Compound & Symmetry & System & Theory & Calculated surface band gap [eV] \\
\hline
Gd(NO$_{3}$)(OH)$_{2}$ & P2$_{1}$, monoclinic & (100) face, terminated by 2 O, with H beneath & r²SCAN+rVV10 & 4.11 \\
U(P$_{2}$S$_{6}$)$_{2}$ & I4$_{1}$/a, tetragonal & (100) face, PS-terminated, with S beneath & r²SCAN+rVV10 & 0.83 \\